Calculated properties

Within r2SCAN+rVV10, Sr8Bi5As (I-4) is found to have a net magnetization of 0.00 μB/atom.
SrMgAg2 (P63/mmc) was studied in r2SCAN+rVV10, where its net magnetization equals 0.00 μB/atom.
Co3In7 (Im-3m) was studied in DFT (r2SCAN), where its net magnetization equals 0.00 μB/atom.
Within DFT (r2SCAN), orthorhombic barium calcium gallium oxide BaCaGa4O8 (Imm2) is found to have a net magnetization of 0.00 μB/atom.
Within r2SCAN+rVV10, Ca3PtAs2 (Pnma) is found to have a net magnetization of 0.00 μB/atom.
Within r2SCAN+D4, monoclinic Ge3TeSe2 (Cm) is found to have a net magnetization of 0.00 μB/atom.
orthorhombic Sc3BO6 (Pnma) was studied in DFT (r2SCAN), where its net magnetization equals 0.00 μB/atom.
Within r2SCAN+rVV10, BaPt(PO4)2 (C2/m) is found to have a net magnetization of 0.00 μB/atom.
trigonal calcium zinc telluride CaZn4Te5 (P3m1) was studied in r2SCAN+rVV10, where its net magnetization equals 0.00 μB/atom.
Within r2SCAN+rVV10, hexagonal ordered Sc1.5Al0.5N (P6_3/mmc) is found to have a net magnetization of 0.00 μB/atom.
Within r2SCAN+rVV10, Li6AuSn (R-3m) is found to have a net magnetization of 0.00 μB/atom.
Nb2CuAl3 (R-3m) was studied in DFT (r2SCAN), where its net magnetization equals 0.00 μB/atom.